Calculated properties

[LDA] BiAlF6 [R-3] (remark: doubtful: it includes the strain energy of another functional's geometry): enthalpy of formation = -3.2 eV/atom
[r²SCAN] MgBeGe2As4 [I-4]: C33 = 106.8 GPa, C44 = 50.84 GPa, highest Γ-point phonon frequency of the simulation cell = 474.9 1/cm, VRH Poisson's ratio = 0.254, longitudinal sound speed in the polycrystalline material = 5.168 km/s, transverse elastic wave velocity in the polycrystal = 2.970 km/s
[evGW0@r²SCAN] HfSnS4 [P3m1]: theoretical lowest direct bandgap = 2.937 eV
[r²SCAN] zinc-blende MgO: density = 2.827 g/cm^3, average nearest-neighbor distance = 1.974 Å, length of lattice vector a = 4.558 Å, shortest Mg nearest-neighbor distance = 1.974 Å [experimental value: MgO (Fm-3m): density = 3.58 g/cm³ (Irtran 5)]
[PET-OMat-S (machine-learned potential)] cubic Cs2NaAlF6 [Fm-3m], -2% biaxial strain in the (001) plane: energy difference ΔE with respect to the unstrained lattice = 1.296 meV atom⁻¹, mean in-plane stress σ∥ (positive = tensile) = -0.659 GPa
[r²SCAN+rVV10] ordered SnSe1.75S0.25 [Cm]: atomic volume = 26 Å³/atom
[r²SCAN] LaCuAs2 [R-3m], on the lattice of LaIrAs2: ρλ perpendicular to the c-axis = 7.898 10⁻¹⁶ Ω m², ρ0λ along c = 10.66 10⁻¹⁶ Ω m²
[r²SCAN] ZnIn2SSe3 [P1]: atomic volume = 27 Å³/atom
[DD-PBE0] cotunnite-type SrH2 [Pnma]: theoretical energy band gap = 4.8 eV
[r²SCAN] SrZrN2 [R-3m]: enthalpy of formation = -1.6 eV/atom
[LDA] AlB3N3P [R3m]: N(E) within ~0.2 eV of EF = 0.090 states/eV per atom
[LDA] Ta3Rh [Pm-3n]: N(E) within ~0.2 eV of EF = 0.520 states/eV per atom
[r²SCAN+D3(BJ)-ATM] HgZnCdSe3 [Cc], -2% uniaxial strain along [010]: energy difference ΔE with respect to the unstrained lattice = 1.757 meV atom⁻¹, uniaxial tensile stress (negative in compression) = -1.059 GPa
[GGA-PBEsol] ScCu3Al2O6 [P-3m1]: conduction-band effective mass = 0.64 m₀
[r²SCAN] Cu2GaBS4 [I-4]: directional harmonic mean hole mass ⟨1/mh*⟩⁻¹ = 0.915 m₀
[AK13] Al3PAs2 [Cmc21]: average high-frequency dielectric constant = 7.042, zero-frequency electronic refractive index (directional average) = 2.654